First-principles data

Al3P2Sb (I-4m2), -1% uniaxial strain along [001] by GGA-PBEsol -> mean atomic volume 23.0 Å³/atom
Ca3GeO5 (P-43m, No. 215) by SevenNet-l3i5 (machine-learned potential) -> mean atomic volume 14.7 Å³/atom
Ba3NiO4 (R-3c), +2.4% uniaxial strain along [11-20] by r2SCAN+rVV10 -> net magnetization 0.25 Bohr magnetons per atom
Na2LaBiTeS3 (Pm, No. 6) by r²SCAN -> heat of formation -1.42 eV atom⁻¹
CaAlF6 (Fm-3m, No. 225), +0.75% strain applied along the [111] axis by TPSS -> DOS near EF (about ±0.2 eV) 1.419 states/eV per atom
SrLa2TiO6 (C2/m, No. 12) by HSE -> Sr-site bond length averaged over the 6 nearest neighbours 2.436 Å
BaAu2SiO3Se (P1, No. 1) by GGA-PBEsol -> softest optical mode frequency at q = 0 (negative if unstable) 41.06 1/cm, direction-averaged optical dielectric constant 6.343, direction-averaged n(0) 2.518
ordered Ca2Mg0.5Zn0.5PAs (Cm, No. 8) by GGA-PBEsol -> heat of formation -1.04 eV atom⁻¹
Mn3FeRu2Ni3Ga3 (Imm2, No. 44) by r²SCAN -> net magnetization 1.03 Bohr magnetons per atom
SrGa3Al (I4mm) by WC -> DOS near EF (about ±0.2 eV) 0.229 states/eV per atom
KTlSn2Br6 (R3, No. 146) by r²SCAN -> mean atomic volume 38.5 Å³/atom
InGa6P7 (Imm2, No. 44), under biaxial strain of +2.4% in the (001) plane by GGA-PBEsol -> energy relative to the unstrained structure 9.312 meV/atom, mean in-plane stress σ∥ (positive = tensile) 2.906 GPa
V2TiMoSi4 (Pmm2) by GGA-PBEsol -> mean atomic volume 13.7 Å³/atom
HfSn2S2Se4 (P3m1, No. 156) by r2SCAN+rVV10 -> softest optical mode frequency at q = 0 (negative if unstable) 18.10 1/cm
Pd2CuZn6 (P-62m, No. 189) by rev-vdW-DF2 -> DOS near EF (about ±0.2 eV) 0.266 states/eV per atom
In2TeS4 (C2/m, No. 12), under biaxial strain of -2.25% in the (001) plane, other dimensions fixed by MACE-MPA-0+D3(BJ) (machine-learned potential) (remark: without LO-TO splitting) -> highest-frequency Γ mode without LO–TO splitting 344 1/cm
VW2N3 (P-62c, No. 190) by r²SCAN -> DOS near EF (about ±0.4 eV) 0.523 states/eV per atom, Hill shear modulus 236.3 GPa, E_VRH 589.6 GPa, ω_max(Γ) of the simulation cell 641.9 1/cm, VRH Poisson's ratio 0.248, longitudinal sound speed in the polycrystalline material 7.321 km/s
Ag2CdGeSeSTe2 (Cm) by r²SCAN -> mean atomic volume 28.3 Å³/atom
MgScCu2 (Fm-3m, No. 225) by rSCAN -> mean atomic volume 15.9 Å³/atom
LuCoC2 (Amm2, No. 38) by r²SCAN -> DOS near EF (about ±0.4 eV) 0.391 states/eV per atom, ω_max(Γ) of the simulation cell 1331 1/cm
ordered Ba0.5Sr0.5AgP (P-3m1, No. 164), under biaxial strain of -2.4% in the (0001) plane by GGA-PBEsol -> mean atomic volume 23.3 Å³/atom
Ba2Au (R-3m, No. 166) by r²SCAN -> ρ 5.187 g cm⁻³, ⟨dNN⟩ 3.272 Å, a 4.771 Å, lattice constant c 22.97 Å, Au-site bond length averaged over the 6 nearest neighbours 3.272 Å
Ga5P2AsBi2 (C2, No. 5) by r²SCAN (remark: doubtful: the gap is so narrow that the bands may be inverted) -> CBM effective mass 0.02 mₑ
Co3In2B2 (Cmmm) by r²SCAN -> softest optical mode frequency at q = 0 (negative if unstable) 47.79 1/cm